RPBE//r2SCAN+rVV10 predicts that the etch step (*Si)3SiH + Cl2(g) → (*Si)3SiCl + HCl(g) (Cl2 replacing H) on Si(111) with one H on each top Si atom (1.15 nm² slab cell) (remark: r2SCAN+rVV10 missed its lab check on barriers; a lower path may exist) has a reaction barrier with respect to the adsorbed reactant of 0.44 eV, a transition-state energy vs. reactants at infinite separation of 0.59 eV, a reverse activation energy from the adsorbed products of 3.00 eV and a largest cumulative energy rise from any state to a later one on the reaction and desorption pathway of 0.59 eV.
ωB97X-D3(BJ) gives gaseous SbCl2(SMe)⁺ (doublet, cation of: dichloro(methanethiolato)antimony) a q_Hirshfeld(Sb) of 0.63 e, a per-atom Cl Hirshfeld charge of -0.06 e, a Hirshfeld charge on the methanethiolato ligand of 0.49 e, a Hirshfeld atomic spin population of antimony of 0.01, a lowest Hirshfeld spin population on a single Cl atom of 0.00 and a maximum Hirshfeld spin population ρs(Cl) of 0.03.
dielectric-dependent range-separated hybrid r2SCAN gives free-standing 2H-MoTe₂ monolayer with Ta at the Mo site (remark: depends on the cell's size; a charge is only barely stable; such values missed their lab check) a (+1/0) donor level above the valence band of 0.07 eV, a donor ionization energy (+1/0) of 1.83 eV and a CTL (+1/0) w.r.t. vacuum of -5.33 eV.
harmonic transition-state theory on rev-vdW-DF2 gives W(CH₃)₂(CH)* dissociation into W(CH₃)₂* and CH* on W(110) (remark: this method missed its lab check on barriers; the saddle has no imaginary mode on a rigid slab; the barrier may be too low, as DFT didn't follow the whole path) a 200 °C forward rate constant, log10(k/s⁻¹) of 7.7, a 300 °C forward rate constant, log10(k/s⁻¹) of 8.5, a 400 °C forward rate constant, log10(k/s⁻¹) of 9.1 and a log₁₀(k_−1/s⁻¹), reverse step, per site with θ = 1 for each reacting adsorbate, T = 300 °C of 5.3.
PBE0-D3(BJ)//ωB97X-D3(BJ) predicts that the B(OH)₂ + Cl⁺ + 2e⁻ channel in the electron ionization of gas-phase BCl(OH)₂ (remark: not checked against measurements) has a thermochemical threshold Eth(0 K) of 18.12 eV.
HSE06+D3(BJ)//r2SCAN+rVV10 gives a 2-atom titanium nucleus on the clean MgO(100) surface (most stable configuration found, no reaction with the surface) (remark: the same calculation in r2SCAN+rVV10 missed its lab check) a binding energy per atom relative to isolated adatoms (positive = bound) of 0.30 eV, an adatom detachment energy (one atom, final state an isolated adatom) of 0.61 eV and a binding energy per atom relative to free atoms (positive = bound) of 2.08 eV.
PBEsol + Boltzmann transport with electron-phonon scattering predicts that Nb (columbium) (remark: the same calculation in r2SCAN missed its lab check on Hall coefficients for a constant mean free path) has an ordinary low-field Hall coefficient RH at 295 K (negative for electrons) of 0.776 ×10⁻¹⁰ m³/C and a lattice-scattering-limited Hall mobility at 295 K of 4.9 cm2/V·s.
RPBE-D3//r2SCAN+rVV10 gives Ti(NMe2)4 adsorbed on bare monoclinic ZrO2(-111) (molecular adsorption, coverage 0.75 nm⁻²) (remark: not checked against measurements) a ΔE_ads (negative means binding) of -2.36 eV.
ωB97M-V//r2SCAN+rVV10 predicts that the reaction O-H* + Sn(NMe2)4 → O-Sn(NMe2)3* + HNMe2 (first ligand exchange) on hydroxylated monoclinic HfO2(-111), with 2.3 terminal OH and 2.3 bridging OH per nm² (1.31 nm² cell) (remark: r2SCAN+rVV10 missed its lab check on barriers) has an activation energy with respect to the adsorbed reactant of 0.14 eV, a saddle-point energy relative to the separated reactants of -2.26 eV, a reverse activation energy from the adsorbed products of 0.91 eV and a max(Ej − Ei) over all states i and later states j of the reaction path, including the desorbed state of 0.65 eV.
DFT-HSE06 predicts that YNiSi₃ (Cmmm) (crystal structure from r2SCAN, cell edges a, c, b in order of increasing length) has an a-axis ρ₀λ figure of merit in the constant-mean-free-path approximation of 14.9 ×10⁻¹⁶ Ω m², a product of bulk resistivity and electron mean free path for current along b, with constant mean free path of 53.1 ×10⁻¹⁶ Ω m², a (ρ₀λ)_c, constant mean free path of 16.0 ×10⁻¹⁶ Ω m² and a ρλ product (constant mean free path, from the direction-averaged conductivity) of 20.2 ×10⁻¹⁶ Ω m².
LAK on r2SCAN geometries gives an O atom (neighbours In at 2.10 Å (which has 6 O), In at 2.13 Å (5 O), In at 2.20 Å (6 O), In at 2.48 Å (6 O); 2.49 Å from the defect) at interstitial H (charge -1; as H on metal; nearest metals In at 1.8 Å, In at 2.0 Å, Ga at 2.8 Å, In at 3.0 Å and Ga at 3.7 Å) in amorphous In-Ga oxide (In:Ga = 3:1) (remark: such values missed their lab check; a learned potential made the glass; usually not the lowest form at this charge) a ¹⁷O quadrupole coupling C_Q (eQV_zz/h) of 2.99 MHz and a quadrupolar asymmetry of 0.61.
r2SCAN+rVV10 gives the etch step *TaOF2 + *F → TaOF3(g) (the Ta is an adatom, and takes F from the terrace) on Ta(110) with 0.8 F/nm² on the terrace (1.23 nm² slab cell) (remark: not checked against measurements) a reaction energy to the separated products of 4.07 eV, a ΔE_rxn (to adsorbed products) of 0.48 eV and a reaction energy of the product desorption step of 3.58 eV.